Calculated properties

At the PBEsol level, SnGa2CaO6 in R-3 shows a bulk modulus B of 114 GPa. At the PBEsol level, ZnAg2Sr2 in C2/m shows a bulk modulus B of 40 GPa. According to PET-OMat-S (machine-learned potential), Zn4SnGeSi2As8 in P1 has a bulk modulus B of 57 GPa. According to PBEsol, Zn2RbBO3Cl2 in R32 has a bulk modulus B of 33 GPa. At the SevenNet-l3i5 (machine-learned potential) level, ordered Ba0.5Ca0.5AgZn in P-3m1 shows a bulk modulus B of 41 GPa. At the PET-OMat-S (machine-learned potential) level, cupric molybdate in Cmcm shows a bulk modulus B of 53 GPa. When CuMoO4 (γ, P-1) is measured, the bulk modulus is 68 GPa (powder, third-order Birch-Murnaghan fit, B0' = 3.1, high-pressure XRD). At the PBEsol level, AlAgLa4 in P4/mmm shows a bulk modulus B of 36 GPa. At the PET-OMat-S (machine-learned potential) level, InCo2Nb2 in P4/mbm shows a bulk modulus B of 171 GPa. At the PBEsol level, SnPd3Ni3Sr2 in P1 shows a bulk modulus B of 98 GPa. According to EAM (force field), Au3CuPd in Cm has a bulk modulus B of 163 GPa. According to MACE-MPA-0 (machine-learned potential), ordered Cd0.75Hg0.25S0.75Se0.25 in Cm has a bulk modulus B of 47 GPa. According to PBEsol, CuRh4Hf5 in P4/mmm has a bulk modulus B of 181 GPa. According to PBEsol, AgAlMo8Nb4Ti2 in C2/m has a bulk modulus B of 209 GPa. At the r²SCAN+D3(BJ) level, ZrHf2S6 in P-31m shows a bulk modulus B of 39 GPa. At the MACE-MPA-0+D3(BJ) (machine-learned potential) level, Ca2LaInSe3S in Pm shows a bulk modulus B of 40 GPa. According to PET-OMat-S (machine-learned potential), ordered Al0.875In0.125P in P-3m1 has a bulk modulus B of 93 GPa.